First-principles data

Crystal, Symmetry, Theory, Thermoelastic relaxation strength at 300 K by HSE06 [parts per thousand]
indium tellurate, "P321, #150", derived from first-order quasi-harmonic phonons in HSE06 (with r2SCAN's k-mesh correction), 4.30
SnInCuSe4, "I-4, #82", derived from first-order quasi-harmonic phonons in HSE06 (with r2SCAN's k-mesh correction), 7.15
GaSr3N3, "P63/m, #176", derived from first-order quasi-harmonic phonons in HSE06 (with r2SCAN's k-mesh correction), 13.83
AlSiCN, "P3m1, #156", derived from first-order quasi-harmonic phonons in HSE06 (with r2SCAN's k-mesh correction), 1.76
chalcopyrite magnesium germanium arsenide, -, derived from first-order quasi-harmonic phonons in HSE06 (with r2SCAN's k-mesh correction), 2.75